Computed values

CaHfGeO5 in C2/c, (100) surface by r²SCAN => E_vac − E_VBM 6.73 eV
TlO(OH) in Pmn2_1, (010) surface by r²SCAN => E_vac − E_VBM 6.02 eV
Hg3BeSe4 in I-42m, (001) surface by r2SCAN+rVV10 => E_vac − E_VBM 5.53 eV
Ba4In6O13 in Iba2, (100) surface by r²SCAN => E_vac − E_VBM 5.51 eV
Ba2CaWO6 in I4/m, (100) surface by r²SCAN => E_vac − E_VBM 5.33 eV
Nd3Cu3Bi4 in I-43d, (110) surface by r²SCAN (remark: 4f levels left out) => E_vac − E_VBM 4.29 eV
Ta2O3(TeO3)2 in P21/c, (11-1) surface by r²SCAN => E_vac − E_VBM 6.05 eV
ordered Cd0.8Zn0.2S in R3m, (11-20) surface by r2SCAN+rVV10 => E_vac − E_VBM 6.28 eV